When a (100)-oriented surface of tetragonal MgCo2B2 [I4/mmm] (6.9 Å slab) is calculated with r²SCAN, the mean distance to the nearest neighbour is 2.043 Å, the distance between the film's outermost nuclei is 5.177 Å and the shortest distance between two atoms is 1.748 Å.
When a (100) surface slab of LaPtAuSi2 (about 11 Å thick, orientation given in the ordered crystal's axes, with palladium in place of the outermost gold) is calculated with PBEsol, the mean distance to the nearest neighbour is 2.575 Å, the height between the outermost atoms is 8.783 Å and the distance from a replaced site to the nearest atom of the rest of the film is 2.460 Å.
We ran r²SCAN on a (100)-oriented surface of orthorhombic BaAuSn [Imm2] (9.9 Å slab) and found that its mean distance to the nearest neighbour is 2.985 Å, its distance between the film's outermost nuclei is 7.815 Å and its shortest distance between two atoms is 2.751 Å.
When a (11-20)-oriented surface of rhombohedral Rb2K2BeAs2 [R-3m] (8.5 Å slab) is calculated with HSE06, the mean distance to the nearest neighbour is 2.773 Å, the distance between the film's outermost nuclei is 6.153 Å and the shortest distance between two atoms is 2.078 Å.
When a (100)-oriented surface of tetragonal CaNiAgGe [P4/nmm] (3.9 Å slab) is calculated with r²SCAN, the mean distance to the nearest neighbour is 2.478 Å, the distance between the film's outermost nuclei is 2.864 Å and the shortest distance between two atoms is 2.217 Å.
When a (010)-oriented surface of monoclinic Pb3Zn2S2Te3 [Cm] (4.1 Å slab) is calculated with HSE06, the mean distance to the nearest neighbour is 2.551 Å, the distance between the film's outermost nuclei is 3.181 Å and the shortest distance between two atoms is 2.275 Å.
We ran PBEsol on a (11-20) surface slab of SrAgCu (thickness ≈ 11 Å, Au substituted for the outermost Ag) and found that its mean distance to the nearest neighbour is 2.752 Å, its height between the outermost atoms is 8.827 Å and its distance from a replaced site to the nearest atom of the rest of the film is 2.533 Å.
When a (10-10)-oriented surface of trigonal CoSb2O6 [P-31m] (9.0 Å slab) is calculated with r²SCAN (remark: not the ground state), the mean distance to the nearest neighbour is 1.963 Å, the distance between the film's outermost nuclei is 8.221 Å and the shortest distance between two atoms is 1.864 Å.
We ran HSE06 on the (010) surface of Ga5P4Sb [Cm] (7.9 Å film) and found that its mean distance to the nearest neighbour is 2.368 Å, its distance between the film's outermost nuclei is 6.960 Å and its shortest distance between two atoms is 2.319 Å.
We ran HSE06 on the (11-20) surface of InAl4N2P3 [R3m] (7.3 Å film) and found that its mean distance to the nearest neighbour is 2.056 Å, its distance between the film's outermost nuclei is 6.367 Å and its shortest distance between two atoms is 1.792 Å.
When a (110)-oriented surface of monoclinic ordered Hf0.5Ti0.5Ge2 [C2/m] (11.8 Å slab) is calculated with PBEsol, the mean distance to the nearest neighbour is 2.683 Å, the distance between the film's outermost nuclei is 10.56 Å and the shortest distance between two atoms is 2.528 Å.
We ran r²SCAN on a (010)-oriented surface of orthorhombic ScZrZn2 [Cmcm] (14.0 Å slab) and found that its mean distance to the nearest neighbour is 2.840 Å, its distance between the film's outermost nuclei is 11.93 Å and its shortest distance between two atoms is 2.807 Å.
We ran r²SCAN on a (110)-oriented surface of cubic MgTaRuIr [F-43m] (11.0 Å slab) and found that its mean distance to the nearest neighbour is 2.625 Å, its distance between the film's outermost nuclei is 9.693 Å and its shortest distance between two atoms is 2.559 Å.
We ran r²SCAN on a (110)-oriented surface of cubic La2RuPd [Fm-3m] (12.6 Å slab) and found that its mean distance to the nearest neighbour is 2.824 Å, its distance between the film's outermost nuclei is 10.37 Å and its shortest distance between two atoms is 2.609 Å.
We ran HSE06 on the (100) surface of scheelite-type CsTcO4 [I41/a] (9.0 Å film) and found that its mean distance to the nearest neighbour is 1.909 Å, its distance between the film's outermost nuclei is 8.862 Å and its shortest distance between two atoms is 1.665 Å.
When a (110)-oriented surface of tetragonal CaZrIr2 [P4/mmm] (4.5 Å slab) is calculated with r²SCAN, the mean distance to the nearest neighbour is 2.729 Å, the distance between the film's outermost nuclei is 2.724 Å and the shortest distance between two atoms is 2.609 Å.
We ran PBEsol on a (11-20) surface slab of CoNiCu3 (thickness ≈ 7 Å, Ru substituted for the outermost Co) and found that its mean distance to the nearest neighbour is 2.402 Å, its height between the outermost atoms is 6.214 Å and its distance from a replaced site to the nearest atom of the rest of the film is 2.356 Å.
We ran HSE06 on the (010) surface of PbSnSTe [Cm] (8.6 Å film) and found that its mean distance to the nearest neighbour is 2.732 Å, its distance between the film's outermost nuclei is 6.738 Å and its shortest distance between two atoms is 2.525 Å.
We ran r²SCAN on a (010)-oriented surface of monoclinic Ca2Fe2Ge2N [C2/m] (7.9 Å slab) and found that its mean distance to the nearest neighbour is 2.105 Å, its distance between the film's outermost nuclei is 6.113 Å and its shortest distance between two atoms is 1.676 Å.
When a (100)-oriented surface of tetragonal Rh4Zn3Sb [I4/mmm] (8.6 Å slab) is calculated with r²SCAN, the mean distance to the nearest neighbour is 2.571 Å, the distance between the film's outermost nuclei is 6.885 Å and the shortest distance between two atoms is 2.539 Å.
We ran r²SCAN on a (110)-oriented surface of cubic RhIn2 [Fm-3m] (11.1 Å slab) and found that its mean distance to the nearest neighbour is 2.698 Å, its distance between the film's outermost nuclei is 8.939 Å and its shortest distance between two atoms is 2.666 Å.
When a (110)-oriented surface of tetragonal Mg2ScZn [P4mm] (13.3 Å slab) is calculated with r²SCAN, the mean distance to the nearest neighbour is 2.878 Å, the distance between the film's outermost nuclei is 11.43 Å and the shortest distance between two atoms is 2.782 Å.
We ran r²SCAN on a (010)-oriented surface of triclinic CsVSSe2 [P-1] (6.6 Å slab) and found that its mean distance to the nearest neighbour is 2.520 Å, its distance between the film's outermost nuclei is 5.502 Å and its shortest distance between two atoms is 2.220 Å.
When a (110)-oriented surface of monoclinic CrFeSb4 [P2/m] (5.5 Å slab) is calculated with r²SCAN, the mean distance to the nearest neighbour is 2.448 Å, the distance between the film's outermost nuclei is 3.594 Å and the shortest distance between two atoms is 1.968 Å.
When the (10-10) surface of ZnSnF6 [R-3] (7.6 Å film) is calculated with PBEsol, the mean distance to the nearest neighbour is 1.933 Å, the distance between the film's outermost nuclei is 8.330 Å and the shortest distance between two atoms is 1.755 Å.
When the (10-11) surface of RhPt2Sn4 [R-3m] (3.6 Å film) is calculated with r²SCAN, the mean distance to the nearest neighbour is 2.629 Å, the distance between the film's outermost nuclei is 1.936 Å and the shortest distance between two atoms is 2.615 Å.
We ran r²SCAN on a (100)-oriented surface of tetragonal LaPd5Ag2 [I4/mmm] (4.2 Å slab) and found that its mean distance to the nearest neighbour is 2.746 Å, its distance between the film's outermost nuclei is 3.005 Å and its shortest distance between two atoms is 2.727 Å.
We ran r²SCAN on the (001) surface of Y2GeAs [Cmcm] (7.9 Å film) and found that its mean distance to the nearest neighbour is 2.748 Å, its distance between the film's outermost nuclei is 6.290 Å and its shortest distance between two atoms is 2.579 Å.
When a (010)-oriented surface of monoclinic SnSe3 [P21/m] (8.2 Å slab) is calculated with PBEsol, the mean distance to the nearest neighbour is 2.465 Å, the distance between the film's outermost nuclei is 6.196 Å and the shortest distance between two atoms is 2.234 Å.
We ran r²SCAN on a (001)-oriented surface of tetragonal NbIr2 [I41/amd] (6.0 Å slab) and found that its mean distance to the nearest neighbour is 2.721 Å, its distance between the film's outermost nuclei is 3.888 Å and its shortest distance between two atoms is 2.705 Å.
When a (11-20)-oriented surface of rhombohedral Ti2Ru3Sb2 [R3m] (10.9 Å slab) is calculated with r²SCAN, the mean distance to the nearest neighbour is 2.572 Å, the distance between the film's outermost nuclei is 9.170 Å and the shortest distance between two atoms is 2.386 Å.
When a (10-10)-oriented surface of hexagonal MoNiAs [P-62m] (5.2 Å slab) is calculated with r²SCAN, the mean distance to the nearest neighbour is 2.380 Å, the distance between the film's outermost nuclei is 3.983 Å and the shortest distance between two atoms is 2.263 Å.